{"compound": "Ca2Fe(BO3)2", "space_group": "C2/m", "method": "r²SCAN+U", "average Bader volume per Ca atom [Å3]": 11.6, "average Bader volume per Fe atom [Å3]": 9.2, "average Bader volume per B atom [Å3]": 1.5, "average Bader volume per O atom [Å3]": 13.5}
{"compound": "O12Pm6W", "space_group": "R-3", "method": "r2SCAN", "formation energy [eV/atom]": -3.5}